Calculated properties

With DFT-PBE, we obtain for ZrTiSi2 in Pmn2_1, no. 31 (-1.5% uniaxial strain along [100]) a D(E) averaged from about 0.2 eV below to about 0.2 eV above E_F of 0.311 states/eV per atom, an E_strain of 2.282 meV/atom and a uniaxial stress (+ tensile, − compressive) of -2.896 GPa. Calculations on trizinc diantimonide (Zn3Sb2) in Pn-3m, no. 224 (at 4 GPa) with DFT-PBEsol yield a D(E) averaged from about 0.2 eV below to about 0.2 eV above E_F of 0.194 states/eV per atom. Calculations on MnFeNi in P3m1, no. 156 (-1.5% uniaxial strain along [0001]) with DFT-PBE yield a D(E) averaged from about 0.2 eV below to about 0.2 eV above E_F of 1.256 states/eV per atom, an average Fermi velocity of 2.832 10⁵ m/s, an E_strain of 4.232 meV/atom and a uniaxial stress (+ tensile, − compressive) of -8.271 GPa. With DFT-r2SCAN, we obtain for AgCu2Ge in F-43m (at 6 GPa) a D(E) averaged from about 0.2 eV below to about 0.2 eV above E_F of 0.216 states/eV per atom and an average Fermi velocity of 10.89 10⁵ m/s.